Relaxed structures from a DFT study of a vacancy of O next to interstitial H in HfZrO4 (Pc)

They can include metastable forms and reference structures, such as a clean host or a free molecule. Learned potentials proposed many of the starting structures, and made any amorphous part.

A periodic cell (HHf24O95Zr24, charge +1), relaxed in HSE06:
144
Lattice="-5.2731 -10.1022 5.0861 -5.25 5.0511 -10.1482 5.2808 -5.0511 -10.1641" pbc="T T T"
Zr -0.128 -1.184 -17.766
O -1.389 -4.879 -16.486
O -1.389 0.177 -16.493
O -0.704 -2.202 -15.967
Hf -2.431 -6.235 -15.227
Hf 0.195 -3.871 -15.234
Hf -2.435 -1.177 -15.224
O -3.807 -5.236 -13.958
O -1.202 -4.846 -13.954
O -3.802 -0.177 -13.953
O -1.172 0.176 -13.964
O -4.514 -7.908 -13.427
O -1.831 -7.252 -13.436
O -4.544 -2.873 -13.428
O 0.721 -2.884 -13.429
O -1.912 -2.176 -13.421
Zr -2.764 -8.916 -12.679
Zr -5.401 -6.234 -12.678
Zr -0.184 -6.147 -12.657
Zr -2.788 -3.852 -12.687
Zr 2.487 -3.869 -12.688
Zr -0.136 -1.186 -12.687
Zr -2.771 1.182 -12.681
O -4.027 -10.286 -11.413
O -1.397 -9.92 -11.41
O -4.029 -5.231 -11.408
O 1.223 -5.213 -11.401
O -1.394 -4.874 -11.422
O 3.857 -4.877 -11.42
O -4.031 -0.179 -11.402
O -1.398 0.183 -11.415
O -3.339 -7.905 -10.885
O -0.71 -7.254 -10.916
O -5.974 -7.25 -10.875
O -3.343 -2.852 -10.878
O 1.93 -2.848 -10.887
O -5.972 -2.202 -10.866
O -0.707 -2.193 -10.878
O -3.342 2.199 -10.872
Hf 2.818 -6.227 -10.153
Hf -2.441 -11.282 -10.143
Hf -5.075 -8.931 -10.148
Hf 0.188 -8.925 -10.149
Hf -2.445 -6.236 -10.139
Hf -5.073 -3.88 -10.137
Hf 0.201 -3.852 -10.127
Hf -2.438 -1.174 -10.146
Hf -5.065 1.179 -10.128
O -3.816 -10.285 -8.88
O -1.182 -9.932 -8.883
O -3.813 -5.23 -8.88
O 1.459 -5.22 -8.879
O -6.455 -4.88 -8.877
O -1.18 -4.877 -8.883
O 4.092 -4.878 -8.893
O -3.81 -0.177 -8.871
O -6.442 0.169 -8.87
O -1.179 0.183 -8.882
O -4.543 -7.923 -8.353
O 0.727 -7.909 -8.37
O -1.907 -7.243 -8.359
O 3.355 -7.245 -8.373
O -1.917 -12.295 -8.345
O -7.189 -7.237 -8.34
O -4.55 -2.878 -8.329
O 0.724 -2.859 -8.344
O -7.181 -2.189 -8.327
O -1.917 -2.185 -8.343
O -4.54 2.187 -8.343
Zr -0.146 -11.292 -7.607
Zr -2.775 -8.921 -7.604
Zr 2.492 -8.919 -7.61
Zr -5.415 -6.257 -7.618
Zr -0.141 -6.237 -7.603
Zr -8.057 -3.873 -7.605
Zr -2.773 -3.867 -7.603
Zr 2.495 -3.863 -7.605
Zr -5.402 -1.187 -7.596
Zr -0.147 -1.178 -7.605
Zr -2.771 1.188 -7.601
O -4.038 -10.281 -6.333
O 1.23 -10.288 -6.344
O -1.402 -9.921 -6.336
O -4.045 -5.253 -6.342
O -9.313 -5.239 -6.328
O 1.225 -5.232 -6.335
O -6.667 -4.866 -6.329
O -1.414 -4.871 -6.326
O -4.034 -0.181 -6.327
O -1.405 0.181 -6.335
O -0.71 -12.298 -5.802
O -3.344 -7.901 -5.804
O 1.913 -7.906 -5.813
O -5.982 -7.244 -5.802
O -0.721 -7.246 -5.8
O -8.605 -2.861 -5.795
O -3.373 -2.868 -5.776
O 1.913 -2.855 -5.803
O -5.965 -2.193 -5.777
O -0.73 -2.199 -5.8
O -3.349 2.188 -5.789
Hf 0.188 -13.974 -5.07
Hf -2.445 -11.275 -5.066
Hf -5.077 -8.922 -5.069
Hf 0.183 -8.933 -5.083
Hf -7.715 -6.237 -5.057
Hf -2.447 -6.228 -5.058
Hf -5.108 -3.922 -5.135
Hf 0.185 -3.873 -5.071
Hf -2.461 -1.184 -5.076
O -3.822 -10.268 -3.8
O -1.19 -9.919 -3.805
O -9.075 -5.222 -3.795
O -3.817 -5.112 -3.806
O -6.427 -4.857 -3.792
O -1.169 -4.886 -3.792
O -3.871 -0.235 -3.782
O -1.216 0.162 -3.806
O -1.915 -12.287 -3.27
O -4.541 -7.885 -3.286
O -7.187 -7.224 -3.259
O -1.933 -7.216 -3.255
H -4.58 -2.853 -3.299
O 0.69 -2.869 -3.266
O -1.986 -2.201 -3.272
Zr -2.782 -8.916 -2.525
Zr -5.418 -6.237 -2.511
Zr -0.135 -6.249 -2.523
Zr -2.71 -3.902 -2.484
Zr -0.165 -1.188 -2.527
O -4.049 -10.281 -1.256
O -1.414 -9.921 -1.258
O -4.041 -5.224 -1.258
O -1.407 -4.884 -1.243
O -3.389 -2.829 -0.787
O -3.363 -7.911 -0.717
O -5.99 -7.249 -0.724
O -0.744 -2.219 -0.744
Hf -2.459 -11.279 0.006
Hf -5.099 -8.934 0.015
Hf -2.456 -6.251 0.028
O -3.846 -10.286 1.272
O -3.828 -5.222 1.272
O -4.566 -7.924 1.81

A periodic cell (HHf24O95Zr24, net moment 1 μB), relaxed in HSE06:
144
Lattice="-5.2731 -10.1022 5.0861 -5.25 5.0511 -10.1482 5.2808 -5.0511 -10.1641" pbc="T T T"
Zr -0.128 -1.188 -17.77
O -1.386 -4.874 -16.482
O -1.383 0.186 -16.492
O -0.693 -2.194 -15.958
Hf -2.43 -6.24 -15.208
Hf 0.196 -3.882 -15.23
Hf -2.427 -1.17 -15.221
O -3.814 -5.226 -13.959
O -1.18 -4.863 -13.958
O -3.808 -0.17 -13.96
O -1.178 0.183 -13.961
O -4.523 -7.929 -13.415
O -1.895 -7.225 -13.42
O -4.545 -2.869 -13.418
O 0.723 -2.861 -13.436
O -1.912 -2.175 -13.419
Zr -2.777 -8.951 -12.673
Zr -5.402 -6.232 -12.695
Zr -0.145 -6.234 -12.688
Zr -2.77 -3.865 -12.685
Zr 2.491 -3.859 -12.691
Zr -0.138 -1.18 -12.682
Zr -2.772 1.19 -12.685
O -4.018 -10.282 -11.386
H -1.295 -9.797 -11.392
O -4.028 -5.247 -11.412
O 1.238 -5.224 -11.417
O -1.401 -4.865 -11.41
O 3.87 -4.856 -11.422
O -4.038 -0.179 -11.413
O -1.407 0.184 -11.413
O -5.961 -7.239 -10.881
O -0.69 -7.229 -10.861
O -3.345 -2.86 -10.88
O 1.924 -2.847 -10.886
O -5.979 -2.194 -10.871
O -0.709 -2.198 -10.882
O -3.355 2.203 -10.897
O -3.295 -7.949 -10.843
Hf -2.487 -11.303 -10.161
Hf 2.837 -6.203 -10.152
Hf 0.192 -3.874 -10.151
Hf -2.44 -1.183 -10.151
Hf -5.079 -8.917 -10.137
Hf 0.259 -8.867 -10.118
Hf -2.437 -6.229 -10.143
Hf -5.073 -3.877 -10.149
Hf -5.081 1.178 -10.146
O -1.197 -9.919 -8.986
O -3.834 -10.278 -8.868
O -3.817 -5.225 -8.882
O 1.45 -5.222 -8.885
O -6.453 -4.866 -8.874
O -1.185 -4.87 -8.881
O 4.082 -4.865 -8.89
O -3.819 -0.183 -8.891
O -1.178 0.146 -8.889
O -6.447 0.177 -8.871
O 3.357 -7.227 -8.351
O 0.719 -2.865 -8.351
O -1.925 -12.278 -8.345
O -4.554 -7.907 -8.347
O 0.731 -7.908 -8.319
O -7.186 -7.227 -8.35
O -1.911 -7.226 -8.334
O -4.553 -2.869 -8.348
O -7.187 -2.18 -8.337
O -1.92 -2.186 -8.342
O -4.555 2.172 -8.338
Zr -0.153 -11.268 -7.638
Zr -2.792 -8.907 -7.618
Zr 2.507 -8.915 -7.589
Zr -5.415 -6.226 -7.6
Zr -0.15 -6.218 -7.596
Zr -8.043 -3.862 -7.59
Zr -2.784 -3.863 -7.601
Zr 2.492 -3.859 -7.613
Zr -5.412 -1.194 -7.599
Zr -0.139 -1.186 -7.608
Zr -2.781 1.165 -7.626
O -1.406 -9.912 -6.379
O -4.045 -10.273 -6.325
O 1.222 -10.28 -6.343
O -9.308 -5.222 -6.332
O -4.045 -5.228 -6.331
O 1.231 -5.224 -6.336
O -6.673 -4.865 -6.306
O -1.408 -4.863 -6.332
O -4.038 -0.194 -6.335
O -1.399 0.206 -6.334
O -0.71 -12.284 -5.811
O -3.349 -7.902 -5.801
O 1.929 -7.907 -5.791
O -5.984 -7.247 -5.821
O -0.71 -7.235 -5.793
O -8.611 -2.858 -5.784
O -3.351 -2.854 -5.794
O 1.92 -2.845 -5.814
O -5.98 -2.199 -5.795
O -0.716 -2.186 -5.803
O -3.348 2.175 -5.803
Hf 0.186 -13.967 -5.077
Hf -2.447 -11.267 -5.083
Hf -5.092 -8.911 -5.054
Hf 0.187 -8.92 -5.08
Hf -7.72 -6.242 -5.061
Hf -2.458 -6.223 -5.064
Hf 0.184 -3.867 -5.071
Hf -2.449 -1.172 -5.069
Hf -5.082 -3.876 -5.045
O -3.819 -10.273 -3.801
O -1.193 -9.92 -3.827
O -9.107 -5.26 -3.798
O -3.822 -5.209 -3.806
O -1.189 -4.869 -3.803
O -3.827 -0.171 -3.804
O -1.193 0.185 -3.806
O -6.474 -4.853 -3.739
O -1.916 -12.282 -3.28
O -4.569 -7.912 -3.261
O -7.179 -7.314 -3.345
O -1.93 -7.226 -3.266
O -4.546 -2.854 -3.262
O 0.709 -2.858 -3.282
O -1.922 -2.178 -3.271
Zr -2.796 -8.905 -2.532
Zr -5.47 -6.241 -2.478
Zr -0.154 -6.236 -2.531
Zr -2.788 -3.865 -2.534
Zr -0.153 -1.181 -2.532
O -4.048 -10.273 -1.252
O -1.413 -9.915 -1.268
O -1.42 -4.865 -1.255
O -4.064 -5.205 -1.234
O -3.374 -7.89 -0.726
O -5.998 -7.173 -0.679
O -3.327 -2.833 -0.718
O -0.716 -2.183 -0.723
Hf -2.455 -11.27 0.004
Hf -5.091 -8.914 0.017
Hf -2.459 -6.222 0.012
O -3.836 -10.26 1.266
O -3.82 -5.213 1.291
O -4.566 -7.906 1.813

A periodic cell (HHf24O95Zr24, charge -2, net moment 1 μB), relaxed in HSE06:
144
Lattice="-5.2731 -10.1022 5.0861 -5.25 5.0511 -10.1482 5.2808 -5.0511 -10.1641" pbc="T T T"
Zr -0.122 -1.181 -17.778
O -1.403 -4.886 -16.47
O -1.404 0.183 -16.494
O -0.713 -2.204 -15.956
Hf -5.026 -8.904 -15.164
Hf -2.417 -6.273 -15.167
Hf 0.198 -3.879 -15.229
Hf -2.428 -1.174 -15.223
O -3.8 -5.217 -13.957
O -3.808 -0.171 -13.958
O -1.183 0.181 -13.961
O -1.165 -4.865 -13.943
O -4.531 -7.919 -13.409
O -1.857 -7.23 -13.389
O -4.546 -2.868 -13.415
O 0.72 -2.848 -13.434
O -1.915 -2.174 -13.417
Zr -5.388 -6.263 -12.699
Zr -0.153 -6.261 -12.675
Zr -2.764 -3.865 -12.682
Zr 2.496 -3.849 -12.679
Zr -0.133 -1.166 -12.678
Zr -2.774 1.195 -12.681
Zr -2.594 -9.094 -12.497
O -4.075 -10.297 -11.365
O -4.034 -5.242 -11.415
O 1.234 -5.22 -11.409
O 3.861 -4.87 -11.42
O -1.407 -4.845 -11.402
O -4.036 -0.191 -11.412
O -1.42 0.179 -11.413
O -5.978 -7.239 -10.879
O -3.348 -2.861 -10.879
O 1.914 -2.846 -10.869
O -5.978 -2.192 -10.876
O -0.711 -2.198 -10.882
O -3.371 2.195 -10.905
O -3.325 -7.915 -10.77
O -0.692 -7.172 -10.784
Hf -2.492 -11.276 -10.192
Hf 0.215 -8.913 -10.164
Hf 2.823 -6.212 -10.156
Hf -5.086 -3.881 -10.163
Hf 0.181 -3.881 -10.152
Hf -2.441 -1.182 -10.152
Hf -5.076 -8.908 -10.135
Hf -2.448 -6.222 -10.131
Hf -5.083 1.172 -10.145
O -1.195 -9.919 -8.964
O -3.839 -10.267 -8.854
O -3.837 -5.223 -8.882
O 1.44 -5.228 -8.884
O -6.467 -4.868 -8.904
O -1.192 -4.864 -8.868
O 4.065 -4.868 -8.89
O -3.821 -0.188 -8.889
O -1.177 0.124 -8.891
O -6.457 0.168 -8.87
O -7.197 -7.231 -8.367
O 3.339 -7.237 -8.358
O -4.565 -2.872 -8.356
O -1.925 -2.197 -8.35
O -1.918 -12.273 -8.29
O -4.574 -7.916 -8.317
O 0.715 -7.912 -8.325
O -1.941 -7.207 -8.289
O 0.705 -2.875 -8.344
O -7.191 -2.185 -8.331
O -4.581 2.15 -8.334
Zr -0.165 -11.278 -7.631
Zr -2.804 -8.911 -7.609
Zr 2.484 -8.923 -7.588
Zr -5.434 -6.224 -7.613
Zr -0.156 -6.239 -7.599
Zr -8.057 -3.864 -7.604
Zr -2.787 -3.868 -7.608
Zr 2.483 -3.867 -7.615
Zr -5.422 -1.197 -7.594
Zr -0.148 -1.193 -7.607
Zr -2.788 1.181 -7.621
O -1.417 -9.911 -6.368
O -6.683 -4.874 -6.372
O -4.057 -10.264 -6.308
O 1.206 -10.279 -6.335
O -9.309 -5.22 -6.319
O -4.048 -5.243 -6.332
O 1.218 -5.23 -6.335
O -1.416 -4.863 -6.323
O -4.055 -0.21 -6.325
O -1.417 0.185 -6.333
O -5.999 -7.258 -5.852
O -0.708 -12.289 -5.778
O -3.348 -7.905 -5.772
O 1.916 -7.903 -5.793
O -0.712 -7.236 -5.779
O -8.607 -2.853 -5.797
O -3.34 -2.852 -5.836
O 1.91 -2.851 -5.813
O -5.983 -2.212 -5.804
O -0.72 -2.192 -5.8
O -3.373 2.172 -5.836
Hf -2.448 -11.268 -5.074
Hf 0.181 -8.93 -5.075
Hf -7.727 -6.224 -5.066
Hf -2.462 -6.22 -5.055
Hf -5.078 -3.885 -5.063
Hf 0.179 -3.868 -5.071
Hf -2.466 -1.179 -5.062
Hf -5.1 -8.878 -5.016
O -6.468 -4.92 -3.892
O -3.821 -10.285 -3.79
O -1.189 -9.93 -3.827
O -9.118 -5.312 -3.773
O -3.807 -5.176 -3.803
O -1.183 -4.873 -3.8
O -3.813 -0.148 -3.801
O -1.192 0.179 -3.802
O -7.177 -7.353 -3.382
O -4.493 -2.798 -3.353
O -1.938 -12.284 -3.265
O -1.931 -7.221 -3.256
O 0.701 -2.864 -3.276
O -1.907 -2.188 -3.274
O -4.577 -7.92 -3.234
Zr -2.821 -8.894 -2.528
Zr -0.152 -6.235 -2.532
Zr -2.791 -3.865 -2.531
Zr -0.156 -1.175 -2.521
Zr -5.534 -6.144 -2.419
H -5.939 -4.191 -1.782
O -4.061 -10.288 -1.25
O -1.421 -9.914 -1.277
O -1.402 -4.857 -1.254
O -3.99 -5.291 -1.199
O -3.362 -2.836 -0.751
O -3.35 -7.935 -0.686
O -6.01 -7.218 -0.65
O -0.732 -2.192 -0.719
Hf -2.464 -11.263 -0.013
Hf -5.102 -8.919 0.016
Hf -2.46 -6.226 0.011
O -3.844 -10.282 1.275
O -3.832 -5.218 1.297
O -4.573 -7.917 1.815

A periodic cell (HHf24O95Zr24, charge -1), relaxed in HSE06:
144
Lattice="-5.2731 -10.1022 5.0861 -5.25 5.0511 -10.1482 5.2808 -5.0511 -10.1641" pbc="T T T"
Zr -0.136 -1.174 -17.777
O -1.394 -4.879 -16.519
O -1.394 0.184 -16.513
O -0.728 -2.211 -16.018
Hf 0.174 -3.892 -15.323
Hf -2.441 -6.23 -15.229
Hf -2.41 -1.155 -15.223
O -3.813 -5.236 -13.955
O -1.19 -4.843 -13.997
O -3.817 -0.201 -13.953
O -1.215 0.179 -13.987
H 0.777 -2.658 -13.859
O -4.546 -7.923 -13.413
O -1.909 -7.22 -13.427
O -4.528 -2.867 -13.407
O -1.839 -2.219 -13.404
Zr -2.769 -8.904 -12.67
Zr -5.398 -6.244 -12.656
Zr -0.138 -6.173 -12.691
Zr -2.772 -3.88 -12.684
Zr -2.746 1.16 -12.695
Zr 2.405 -3.833 -12.585
Zr -0.094 -1.35 -12.595
O -4.046 -10.294 -11.396
O -1.423 -9.934 -11.399
O 1.3 -5.365 -11.381
O -4.031 -5.227 -11.402
O -1.415 -4.897 -11.419
O 3.884 -4.859 -11.431
O -4.027 -0.181 -11.417
O -1.374 0.167 -11.425
O -3.346 -7.909 -10.874
O -0.71 -7.257 -10.883
O -3.321 -2.858 -10.869
O -5.969 -2.191 -10.864
O -3.323 2.182 -10.864
O -5.957 -7.236 -10.83
O 2.056 -2.932 -10.656
O -0.688 -2.115 -10.692
Hf 2.831 -6.233 -10.16
Hf 0.22 -3.86 -10.233
Hf -5.074 1.181 -10.155
Hf -2.486 -11.292 -10.13
Hf -5.09 -8.946 -10.11
Hf 0.178 -8.926 -10.142
Hf -2.44 -6.237 -10.133
Hf -5.074 -3.876 -10.14
Hf -2.449 -1.162 -10.132
O -3.81 -10.253 -8.864
O -1.187 -9.943 -8.876
O -3.824 -5.232 -8.873
O 1.435 -5.246 -8.878
O -6.449 -4.87 -8.867
O -1.197 -4.86 -8.901
O 4.074 -4.869 -8.902
O -3.839 -0.174 -8.884
O -6.458 0.176 -8.891
O -1.198 0.202 -8.881
O 3.344 -7.234 -8.358
O -4.557 2.186 -8.358
O -2.023 -12.254 -8.264
O -4.552 -7.918 -8.319
O 0.701 -7.925 -8.331
O -7.187 -7.225 -8.316
O -1.913 -7.238 -8.338
O -4.559 -2.876 -8.341
O 0.692 -2.882 -8.292
O -7.198 -2.185 -8.341
O -1.963 -2.144 -8.286
Zr -0.154 -11.287 -7.594
Zr -2.776 -8.93 -7.593
Zr 2.474 -8.903 -7.619
Zr -5.409 -6.235 -7.591
Zr -0.146 -6.206 -7.624
Zr -8.045 -3.873 -7.592
Zr -2.773 -3.863 -7.603
Zr 2.46 -3.861 -7.633
Zr -5.424 -1.196 -7.624
Zr -0.16 -1.196 -7.609
Zr -2.778 1.183 -7.625
O -3.987 -10.328 -6.306
O 1.23 -10.285 -6.339
O -1.382 -9.899 -6.321
O -9.3 -5.242 -6.322
O -4.037 -5.229 -6.321
O 1.233 -5.235 -6.333
O -6.672 -4.868 -6.319
O -1.404 -4.865 -6.34
O -4.044 -0.2 -6.349
O -1.42 0.189 -6.338
O -0.682 -12.269 -5.771
O -3.348 -7.914 -5.785
O 1.925 -7.912 -5.788
O -5.972 -7.248 -5.778
O -0.711 -7.229 -5.786
O -8.609 -2.863 -5.789
O -3.344 -2.854 -5.779
O 1.925 -2.865 -5.783
O -5.984 -2.192 -5.801
O -0.723 -2.183 -5.774
O -3.362 2.187 -5.844
Hf 0.181 -13.981 -5.079
Hf -5.076 -8.949 -5.075
Hf 0.19 -8.913 -5.073
Hf -7.711 -6.233 -5.058
Hf -2.448 -6.225 -5.064
Hf -5.075 -3.86 -5.051
Hf 0.187 -3.867 -5.069
Hf -2.454 -1.154 -5.052
Hf -2.417 -11.262 -5.024
O -3.831 -10.275 -3.784
O -1.185 -9.914 -3.788
O -9.087 -5.22 -3.792
O -3.827 -5.218 -3.79
O -6.452 -4.868 -3.785
O -1.197 -4.869 -3.809
O -3.873 -0.064 -3.806
O -1.182 0.149 -3.83
O -4.568 -7.919 -3.255
O -1.928 -7.232 -3.259
O 0.707 -2.876 -3.266
O -4.553 -2.828 -3.264
O -1.948 -2.166 -3.251
O -1.922 -12.249 -3.189
O -7.199 -7.222 -3.249
Zr -2.797 -8.916 -2.511
Zr -5.432 -6.242 -2.508
Zr -0.157 -6.232 -2.534
Zr -2.799 -3.854 -2.515
Zr -0.157 -1.175 -2.542
O -1.416 -4.877 -1.269
O -4.055 -10.29 -1.246
O -1.416 -9.914 -1.243
O -4.064 -5.241 -1.249
O -3.363 -7.905 -0.713
O -6.01 -7.249 -0.678
O -3.334 -2.91 -0.679
O -0.72 -2.198 -0.737
Hf -2.452 -11.286 0.017
Hf -5.106 -8.938 0.019
Hf -2.466 -6.22 0.005
O -3.826 -10.274 1.281
O -3.838 -5.235 1.283
O -4.599 -7.928 1.832

A periodic cell (HHf24O95Zr24, charge -2, net moment 1 μB), relaxed in HSE06:
144
Lattice="-5.2731 -10.1022 5.0861 -5.25 5.0511 -10.1482 5.2808 -5.0511 -10.1641" pbc="T T T"
Zr -0.138 -1.174 -17.775
O -1.388 -4.878 -16.521
O -1.395 0.176 -16.514
O -0.703 -2.206 -15.987
Hf 0.178 -3.915 -15.317
Hf -2.445 -6.235 -15.23
Hf -2.401 -1.161 -15.208
O -3.817 -5.241 -13.953
O -1.201 -4.864 -14.003
O -1.222 0.187 -13.985
O -3.817 -0.209 -13.945
H 0.839 -2.731 -13.819
O -4.556 -7.927 -13.418
O -1.915 -7.228 -13.426
O -4.532 -2.876 -13.405
O -1.849 -2.24 -13.428
Zr -2.779 -8.91 -12.675
Zr -5.398 -6.254 -12.651
Zr -0.137 -6.163 -12.68
Zr -2.764 -3.879 -12.686
Zr -2.729 1.148 -12.691
Zr 2.221 -3.688 -12.564
Zr -0.027 -1.458 -12.559
O -4.046 -10.293 -11.404
O -1.413 -9.932 -11.407
O 1.288 -5.362 -11.365
O -4.038 -5.232 -11.395
O -1.434 -4.915 -11.409
O 3.892 -4.838 -11.442
O -4.023 -0.179 -11.415
O -1.373 0.189 -11.397
O -3.344 -7.915 -10.878
O -0.709 -7.257 -10.87
O -3.314 -2.854 -10.871
O -5.957 -2.189 -10.861
O -3.321 2.184 -10.855
O -5.947 -7.245 -10.82
O -0.685 -2.118 -10.655
O 2.039 -2.953 -10.552
Hf 2.84 -6.199 -10.181
Hf 0.201 -3.882 -10.199
Hf -5.07 1.189 -10.156
Hf -2.453 -11.301 -10.129
Hf -5.09 -8.967 -10.1
Hf 0.188 -8.921 -10.145
Hf -2.449 -6.252 -10.124
Hf -5.065 -3.876 -10.14
Hf -2.442 -1.151 -10.133
O -3.791 -10.272 -8.873
O -1.174 -9.923 -8.881
O 1.427 -5.263 -8.865
O -3.82 -5.232 -8.865
O -6.431 -4.873 -8.864
O -1.208 -4.871 -8.885
O 4.067 -4.863 -8.901
O -3.836 -0.172 -8.883
O -6.453 0.179 -8.893
O -1.198 0.204 -8.87
O -1.896 -12.278 -8.358
O 3.348 -7.23 -8.353
O -4.544 -7.925 -8.32
O 0.702 -7.931 -8.323
O -7.178 -7.223 -8.303
O -1.914 -7.243 -8.326
O -4.553 -2.876 -8.338
O -7.181 -2.183 -8.347
O -1.971 -2.141 -8.28
O -4.56 2.182 -8.35
O 0.669 -2.905 -8.242
Zr -0.154 -11.299 -7.611
Zr -2.777 -8.945 -7.594
Zr 2.477 -8.898 -7.622
Zr -5.4 -6.24 -7.587
Zr -0.144 -6.214 -7.611
Zr -8.03 -3.872 -7.594
Zr -2.769 -3.861 -7.591
Zr 2.454 -3.863 -7.631
Zr -5.418 -1.193 -7.628
Zr -0.167 -1.198 -7.598
Zr -2.775 1.187 -7.62
O -4.041 -0.205 -6.35
O -3.97 -10.311 -6.28
O 1.242 -10.29 -6.337
O -1.372 -9.9 -6.328
O -9.286 -5.245 -6.327
O -4.035 -5.225 -6.316
O 1.231 -5.235 -6.322
O -6.661 -4.866 -6.319
O -1.405 -4.873 -6.331
O -1.425 0.185 -6.343
O -0.696 -12.265 -5.777
O -3.346 -7.907 -5.787
O 1.928 -7.914 -5.793
O -5.965 -7.24 -5.772
O -0.706 -7.234 -5.773
O -8.614 -2.866 -5.791
O -3.343 -2.854 -5.767
O 1.935 -2.87 -5.767
O -5.986 -2.193 -5.805
O -0.726 -2.195 -5.776
O -3.358 2.183 -5.839
Hf 0.161 -13.99 -5.104
Hf -5.08 -8.954 -5.077
Hf 0.197 -8.925 -5.076
Hf -7.71 -6.229 -5.062
Hf -2.447 -6.23 -5.059
Hf 0.193 -3.864 -5.059
Hf -2.422 -11.255 -5.019
Hf -5.072 -3.855 -5.047
Hf -2.445 -1.146 -5.032
O -1.117 0.089 -3.873
O -3.839 -10.283 -3.77
O -1.19 -9.916 -3.79
O -9.098 -5.226 -3.799
O -3.826 -5.216 -3.789
O -6.457 -4.866 -3.79
O -1.193 -4.873 -3.804
O -3.877 -0.077 -3.807
O -4.56 -7.918 -3.26
O -7.199 -7.22 -3.254
O -1.927 -7.233 -3.251
O 0.715 -2.876 -3.261
O -4.56 -2.831 -3.253
O -1.93 -12.24 -3.166
O -1.947 -2.178 -3.245
Zr -2.798 -8.92 -2.507
Zr -5.427 -6.24 -2.518
Zr -0.15 -6.235 -2.535
Zr -2.797 -3.852 -2.509
Zr -0.159 -1.162 -2.54
O -1.41 -4.876 -1.267
O -4.056 -10.291 -1.236
O -1.415 -9.916 -1.239
O -4.057 -5.241 -1.249
O -3.344 -7.906 -0.717
O -5.987 -7.258 -0.721
O -3.328 -2.901 -0.677
O -0.72 -2.192 -0.729
Hf -2.443 -11.292 0.024
Hf -5.098 -8.938 0.026
Hf -2.459 -6.22 0.004
O -3.792 -10.271 1.285
O -3.83 -5.236 1.28
O -4.555 -7.929 1.824
